Computed values

the aqueous cleavage of the Si-Cl bond of Si(OSiH3)3-Cl (a cluster model of SiO2 with leftover Cl) by water (helped by HF), 3 further explicit waters, etchant at 1 mol/L, associative path by ωB97M-V/SMD//B3LYP-D4 (remark: this method missed its lab check; in ωB97M-V/SMD it lies below a neighboring minimum, so is no barrier from that side) -> Gibbs energy of the second transition state relative to the separated reactants (Si-Cl breaks and H transfer, 25 °C) 48.6 kJ/mol
the aqueous cleavage of the Si-O bond of Si(OH)-O at a bridgehead of the cage Si(OSiH2O)3SiH (a cluster model of SiO2) by HF, 3 further explicit waters, etchant at 1 mol/L, associative path by r2SCAN-D4/SMD//B3LYP-D4 (remark: this method missed its lab check; in ωB97M-V/SMD it lies below a neighboring minimum, so is no barrier from that side) -> Gibbs energy of the second transition state relative to the separated reactants (Si-O breaks and H transfer, 25 °C) 38.6 kJ/mol
aqueous cleavage of the Si-O bond of Si(OH)3-OH by HF with acetic acid, 3 further explicit waters, etchant at 1 mol/L, its parts already together, associative path by LC-ωPBE-D3(BJ)/SMD//B3LYP-D4 (remark: this method missed its lab check; in ωB97M-V/SMD it lies below a neighboring minimum, so is no barrier from that side) -> Gibbs energy of the second transition state relative to the separated reactants (H transfer, 25 °C) 28.8 kJ/mol
aqueous cleavage of the Si-N bond of Si(NH2)2F-NHSiH3 (a cluster model of silicon nitride) by acetic acid, 3 further explicit waters, etchant at 1 mol/L, associative path by PBE0-D3(BJ)/SMD//B3LYP-D4 (remark: this method missed its lab check; in ωB97M-V/SMD it lies below a neighboring minimum, so is no barrier from that side) -> Gibbs energy of the second transition state relative to the separated reactants (H transfer, 25 °C) -6.8 kJ/mol, Gibbs energy of the fifth transition state relative to the separated reactants (H transfer, 25 °C) -11.6 kJ/mol
aqueous cleavage of the Si-O bond of Si(OH)2-O in the ring Si(OH)2O(Si(OH)2O)3 (a cluster model of SiO2) by water, 3 further explicit waters, in pure water, associative path by ωB97M-V/SMD//B3LYP-D4 (remark: this method missed its lab check; in ωB97M-V/SMD it lies below a neighboring minimum, so is no barrier from that side) -> Gibbs energy of the second transition state relative to the separated reactants (H transfer, 25 °C) 70.2 kJ/mol, Gibbs energy of the fourth transition state relative to the separated reactants (Si-O breaks, 25 °C) 57.9 kJ/mol
aqueous Si(NH2)3-NHSi(CH3)3 + HF reaction (Si–N cleavage, SiCN cluster model), 3 further explicit waters, etchant at 1 mol/L, associative path by ωB97M-V/SMD//B3LYP-D4 (remark: this method missed its lab check; in ωB97M-V/SMD it lies below a neighboring minimum, so is no barrier from that side) -> Gibbs energy of the second transition state relative to the separated reactants (H transfer, 25 °C) -12.4 kJ/mol
the aqueous cleavage of the Si-N bond of Si(NHSiH3)(NH2)2-NH2 (a cluster model of silicon nitride) by acid hydrolysis with H3O⁺, 3 further explicit waters, etchant at 1 mol/L, associative path by ωB97M-V/C-PCM//B3LYP-D4 (remark: this method missed its lab check; in ωB97M-V/SMD it lies below a neighboring minimum, so is no barrier from that side) -> Gibbs energy of the second transition state relative to the separated reactants (H transfer, 25 °C) -13.6 kJ/mol, Gibbs energy of the third transition state relative to the separated reactants (2 H transfers, 25 °C) 0.4 kJ/mol
aqueous Ge(OH)2F-OGe(OH)3 + HF reaction (Ge–O cleavage, GeO2 cluster model), 3 further explicit waters, etchant at 1 mol/L, associative path by LC-ωPBE-D3(BJ)/SMD//B3LYP-D4 (remark: this method missed its lab check; in ωB97M-V/SMD it lies below a neighboring minimum, so is no barrier from that side) -> Gibbs energy of the second transition state relative to the separated reactants (H transfer, 25 °C) 1.5 kJ/mol, Gibbs energy of the fourth transition state relative to the separated reactants (H transfer, 25 °C) 13.0 kJ/mol, Gibbs energy of the fifth transition state relative to the separated reactants (H transfer, 25 °C) 20.1 kJ/mol
the aqueous cleavage of the Si-Ge bond of Si(OSiH3)(GeH3)2-GeH3 (a cluster model of SiGe under its native oxide) by F⁻, 3 further explicit waters, etchant at 1 mol/L, associative path by ωB97M-V/SMD//B3LYP-D4 (remark: this method missed its lab check; no saddle was found, so a constrained structure stands in for it) -> Gibbs energy of the second transition state relative to the separated reactants (Si-Ge breaks, 25 °C) 44.1 kJ/mol
water-induced B–O bond scission in aqueous B(OH)2-OB(OH)2 (a molecular model of B2O3), 3 further explicit waters, in pure water, associative path by ωB97M-V/C-PCM//B3LYP-D4 (remark: this method missed its lab check; in ωB97M-V/SMD it lies below a neighboring minimum, so is no barrier from that side) -> Gibbs energy of the second transition state relative to the separated reactants (H transfer, 25 °C) 42.0 kJ/mol, Gibbs energy of the third transition state relative to the separated reactants (H transfer, 25 °C) 48.6 kJ/mol
the aqueous cleavage of the Si-Ge bond of SiH(SiH3)2-GeH3 (a cluster model of SiGe) by F⁻, 3 further explicit waters, etchant at 1 mol/L, associative path by ωB97M-V/SMD//B3LYP-D4 (remark: this method missed its lab check; no saddle was found, so a constrained structure stands in for it) -> Gibbs energy of the second transition state relative to the separated reactants (Si-Ge breaks, 25 °C) 91.5 kJ/mol
aqueous cleavage of the Si-O bond of Si(OSi(OH)3)(OH)2-OSi(OH)3 (a cluster model of SiO2) by HF with H3O⁺, 3 further explicit waters, etchant at 1 mol/L, its parts already together, associative path by ωB97M-V/SMD//B3LYP-D4 (remark: this method missed its lab check; in ωB97M-V/SMD it lies below a neighboring minimum, so is no barrier from that side) -> Gibbs energy of the second transition state relative to the separated reactants (H transfer, 25 °C) 40.0 kJ/mol, Gibbs energy of the third transition state relative to the separated reactants (H transfer, 25 °C) 36.5 kJ/mol
the aqueous cleavage of the Si-N bond of Si(OSi(OH)3)(OH)2-NHSiH3 (a cluster model of nitride with silica on it) by water, 3 further explicit waters, in pure water, associative path by ωB97M-V/C-PCM//B3LYP-D4 (remark: this method missed its lab check; in ωB97M-V/SMD it lies below a neighboring minimum, so is no barrier from that side) -> Gibbs energy of the second transition state relative to the separated reactants (2 H transfers, 25 °C) 68.7 kJ/mol
water attack facilitated by H3PO4(aq) on the SiN_x model cluster Si(OH)3-N(SiH3)2 with rupture of the Si–N bond, 3 further explicit waters, etchant at 1 mol/L, associative path by ωB97M-V/SMD//B3LYP-D4 (remark: this method missed its lab check; in ωB97M-V/SMD it lies below a neighboring minimum, so is no barrier from that side) -> Gibbs energy of the second transition state relative to the separated reactants (H transfer, 25 °C) 48.0 kJ/mol, Gibbs energy of the third transition state relative to the separated reactants (Si-N breaks, 25 °C) 42.9 kJ/mol
reaction of the HF2⁻ anion with Si(CH3)(NH2)2–NHSiH3 (model compound for SiCN) that cleaves the Si–N linkage in water, 3 further explicit waters, etchant at 1 mol/L, associative path by PBE0-D3(BJ)/SMD//B3LYP-D4 (remark: this method missed its lab check; in ωB97M-V/SMD it lies below a neighboring minimum, so is no barrier from that side) -> Gibbs energy of the second transition state relative to the separated reactants (2 H transfers, 25 °C) 46.5 kJ/mol, Gibbs energy of the third transition state relative to the separated reactants (H transfer, 25 °C) 44.7 kJ/mol
aqueous cleavage of the Si-O bond of Si(CH=CH2)(OH)2-OSiH3 (a cluster model of a low-k film or a silane's monolayer) by acid hydrolysis with H3O⁺, 3 further explicit waters, etchant at 1 mol/L, associative path by r2SCAN-D4/SMD//B3LYP-D4 (remark: this method missed its lab check; a structure keeps a stray imaginary mode; probably too high, as the hydronium must stay beside the bond) -> Gibbs energy of the second transition state relative to the separated reactants (Si-O breaks and H transfer, 25 °C) 82.1 kJ/mol
reaction in water in which HO2⁻ retains its O–O bond while cleaving the Si–O bond of a SiF3-OSi(OH)3 cluster used to model SiO2, 3 further explicit waters, etchant at 1 mol/L, associative path by r2SCAN-D4/SMD//B3LYP-D4 (remark: this method missed its lab check; in ωB97M-V/SMD it lies below a neighboring minimum, so is no barrier from that side) -> Gibbs energy of the second transition state relative to the separated reactants (H transfer, 25 °C) -34.4 kJ/mol
the aqueous cleavage of the Si-O bond of SiH(OSiH3)2-OSiH3 (a cluster model of hydrogen silsesquioxane) by H3PO4, 3 further explicit waters, etchant at 1 mol/L, associative path by LC-ωPBE-D3(BJ)/SMD//B3LYP-D4 (remark: this method missed its lab check; in ωB97M-V/SMD it lies below a neighboring minimum, so is no barrier from that side) -> Gibbs energy of the second transition state relative to the separated reactants (Si-O breaks and H transfer, 25 °C) 62.2 kJ/mol
H3PO4-induced scission of the Si–O linkage of SiH3-OH in the aqueous phase, 3 further explicit waters, etchant at 1 mol/L, associative path by r2SCAN-D4/SMD//B3LYP-D4 (remark: this method missed its lab check; no saddle was found, so a constrained structure stands in for it) -> Gibbs energy of the second transition state relative to the separated reactants (Si-O breaks, 25 °C) 31.9 kJ/mol
the aqueous cleavage of the Si-Si bond of Si(OH)3-SiH3 (a cluster model of silicon) by OH⁻, no further explicit waters, etchant at 1 mol/L, associative path by ωB97M-V/C-PCM//B3LYP-D4 (remark: this method missed its lab check; in ωB97M-V/SMD it lies below a neighboring minimum, so is no barrier from that side; with so few waters the separated reactants lie too high, so the etchant seems too reactive) -> Gibbs energy of the second transition state relative to the separated reactants (Si-Si breaks, 25 °C) -71.0 kJ/mol
cleavage of the Si–N bond of the silicon nitride cluster model Si(NH2)3-NHSiH3 by H2SO4 in aqueous solution, 3 further explicit waters, etchant at 1 mol/L, its parts already together, associative path by LC-ωPBE-D3(BJ)/SMD//B3LYP-D4 (remark: this method missed its lab check; in ωB97M-V/SMD it lies below a neighboring minimum, so is no barrier from that side) -> Gibbs energy of the second transition state relative to the separated reactants (H transfer, 25 °C) -62.9 kJ/mol, Gibbs energy of the fifth transition state relative to the separated reactants (H transfer, 25 °C) -96.6 kJ/mol, Gibbs energy of the sixth transition state relative to the separated reactants (H transfer, 25 °C) -91.7 kJ/mol
water-induced Ge–Si bond scission in aqueous GeH2(SiH3)-SiH3 (a molecular model of SiGe), 3 further explicit waters, in pure water, direct path with no adduct by r2SCAN-D4/SMD//B3LYP-D4 (remark: this method missed its lab check; in ωB97M-V/SMD it lies below a neighboring minimum, so is no barrier from that side) -> Gibbs energy of the second transition state relative to the separated reactants (2 H transfers, 25 °C) 170.3 kJ/mol
aqueous cleavage of the Si-Si bond of SiF-Si at a corner of a ten-atom cage cut from silicon and capped with H, as on a (111) face (a cluster model of silicon) by HF, 3 further explicit waters, etchant at 1 mol/L, associative path by r2SCAN-D4/SMD//B3LYP-D4 (remark: this method missed its lab check; no saddle was found, so a constrained structure stands in for it) -> Gibbs energy of the second transition state relative to the separated reactants (Si-Si breaks, 25 °C) 95.7 kJ/mol
the aqueous cleavage of the Ge-O bond of Ge(OH)3-OSiH3 (a cluster model of SiGe's oxide) by acid hydrolysis with H3O⁺, 3 further explicit waters, etchant at 1 mol/L, associative path by ωB97M-V/C-PCM//B3LYP-D4 (remark: this method missed its lab check; in ωB97M-V/SMD it lies below a neighboring minimum, so is no barrier from that side; probably too high, as the hydronium must stay beside the bond) -> Gibbs energy of the second transition state relative to the separated reactants (H transfer, 25 °C) 49.6 kJ/mol